Compound, System, Functional, Remark, Result
bare W(110) slab, "reaction [C2H5S]* + HfCp(NMe2)3 → NMe2* + [C2H5S]Hf(C5H5)(NMe2)2 (HfCp(NMe2)3 = (cyclopentadienyl)tris(dimethylamido)hafnium) at a full inhibitor layer of ethanethiol (bound by EtSH → C2H5S* + ½ H2; 6.1 per nm²), 1.48 nm² cell, gas at 10 Pa", transition-state theory on optB88-vdW//r2SCAN+rVV10, "not checked against measurements; from a constrained structure, not a true saddle; with estimated vibrations", log10 of the rate constant of the reaction from the adsorbed state in s⁻¹ (250 °C) -54.8
amorphous HfO2 with 6.7 OH/nm², "reaction O-H* + Hf(MeCp)2Me2 → O-Hf(MeCp)2Me* + CH4 (Hf(MeCp)2Me2 = dimethylbis(methylcyclopentadienyl)hafnium) at a full inhibitor layer of acetylacetone (enol) (bound by Hacac + OH* → C5H7O2* + H2O; 3.3 per nm²), 1.19 nm² cell, gas at 10 Pa", transition-state theory on HSE06-D3(BJ)//r2SCAN+rVV10, "not checked against measurements; from a constrained structure, not a true saddle; one patch of a glass that a learned potential made; with estimated vibrations", log10 of the rate constant of the reaction from the adsorbed state in s⁻¹ (250 °C) -24.4
bare Cu(111), "reaction [C4H9S]* + SiH3(NSi2H6) → NSi2H6* + [C4H9S]SiH3 at a full inhibitor layer of butanethiol (bound by BuSH → C4H9S* + ½ H2; 6.1 per nm²), 1.48 nm² cell, gas at 10 Pa", transition-state theory on rev-vdW-DF2//r2SCAN+rVV10, "not checked against measurements; a surface atom is drawn up, over an unknown barrier; from a constrained structure, not a true saddle; with estimated vibrations", log10 of the rate constant of the reaction from the adsorbed state in s⁻¹ (250 °C) -37.4
clean TiN(100), "reaction TiBr4 → TiBr3* + Br* at a full inhibitor layer of aniline (bound by aniline → C6H6N* + ½ H2; 4.5 per nm²), less one molecule per cell,, 1.78 nm² cell, gas at 10 Pa", transition-state theory on rev-vdW-DF2//r2SCAN+rVV10, "not checked against measurements; from a constrained structure, not a true saddle; the top may be a constrained point on the way into the layer; with estimated vibrations", log10 of the rate constant of the reaction from the adsorbed state in s⁻¹ (400 °C) 8.3
a-MoO3 with 4.1 OH/nm² (Mo native oxide model), "reaction Ru(tmm)(CO)3 → Ru(tmm)(CO)2* + CO (Ru(tmm)(CO)3 = tricarbonyl(trimethylenemethane)ruthenium) at a full inhibitor layer of (dimethylamino)trimethylsilane (bound by SiMe3(NMe2) + H* → SiC3H9* + C2H7N; 2.7 per nm²), less one molecule per cell,, 1.46 nm² cell, gas at 10 Pa", transition-state theory on HSE06-D3(BJ)//r2SCAN+rVV10, "not checked against measurements; a structure isn't fully relaxed; from a constrained structure, not a true saddle; one patch of a glass that a learned potential made; with estimated vibrations", log10 of the rate constant of the reaction from the adsorbed state in s⁻¹ (250 °C) -6.0
bare amorphous Al2O3, "reaction Ru(tmm)(CO)3 → RuC7H6O3* (in which its C bonds to the surface's O; Ru(tmm)(CO)3 = tricarbonyl(trimethylenemethane)ruthenium), 1.11 nm² cell, gas at 10 Pa", transition-state theory on rev-vdW-DF2//r2SCAN+rVV10, this method missed its lab check on sticking probabilities; one patch of a glass that a learned potential made; the adsorbed molecule has a nearly broken bond; with estimated vibrations, log10 of the rate constant of the reaction from the adsorbed state in s⁻¹ (250 °C) 6.2
amorphous SiO2 with 4.1 OH/nm², "reaction O-H* + Mo(MeCp)(CO)2(NO) → O-Mo(CO)2(NO)* + MeCpH (Mo(MeCp)(CO)2(NO) = dicarbonyl(methylcyclopentadienyl)(nitrosyl)molybdenum) at a full inhibitor layer of (dimethylamino)trimethylsilane (bound by SiMe3(NMe2) + H* → SiC3H9* + C2H7N; 2.8 per nm²), 1.45 nm² cell, gas at 10 Pa", transition-state theory on rev-vdW-DF2//r2SCAN+rVV10, "not checked against measurements; a higher saddle may lie on the way; a structure isn't fully relaxed; from a constrained structure, not a true saddle; one patch of a glass that a learned potential made; the slab has a lower form; with estimated vibrations", log10 of the rate constant of the reaction from the adsorbed state in s⁻¹ (250 °C) -22.8